Computed values

Within HSE06, an iridium dopant on an aluminum site in w-AlN (charge -1, spin 3/2, about C3v symmetry, nucleus: N with 4 Al at 1.89 to 1.90 Å, 3.23 Å from the atom with the most spin) is found to have a ¹⁴N isotropic hyperfine coupling constant of 2.13 MHz, a ¹⁴N dipolar HFCC A_dip (A∥ = A_iso + 2A_dip) of 0.39 MHz, a ¹⁴N NQCC of -0.06 MHz, a net unpaired spin inside the atomic Voronoi polyhedron of 0.024 electrons, a s-orbital spin population in the atom's PAW sphere of 0.002 electrons and an integrated p spin density inside the atomic PAW sphere of 0.012 electrons.
Within HSE06, the boron–lithium complex (B(Ga)–Li(Ga)) in wurtzite GaN (charge -1, spin 1/2, about C1 symmetry, nucleus: N with 1 B at 1.65 Å and 3 Ga at 2.00 to 2.01 Å, 2.51 Å from the atom with the most spin) is found to have a ¹⁴N isotropic hyperfine coupling constant of 15.7 MHz, a ¹⁴N dipolar HFCC A_dip (A∥ = A_iso + 2A_dip) of 4.02 MHz, a ¹⁴N NQCC of 0.88 MHz, an asymmetry of the EFG tensor of 0.36, a net unpaired spin inside the atomic Voronoi polyhedron of 0.075 electrons and a s-orbital spin population in the atom's PAW sphere of 0.006 electrons.
The silicon–silicon complex (Si(B)–Si(B)) in BN (F-43m, No. 216) (charge +1, spin 1/2, about C2v symmetry, nucleus: N with 4 B at 1.53 to 1.57 Å, 3.92 Å from the atom with the most spin, mean of 2 alike) was studied in DD-PBE0 on HSE06 geometries, where its ¹⁴N isotropic hyperfine coupling constant equals 6.89 MHz, its ¹⁴N dipolar HFCC A_dip (A∥ = A_iso + 2A_dip) equals 0.30 MHz, its ¹⁴N NQCC equals -0.27 MHz and its net unpaired spin inside the atomic Voronoi polyhedron equals 0.006 electrons.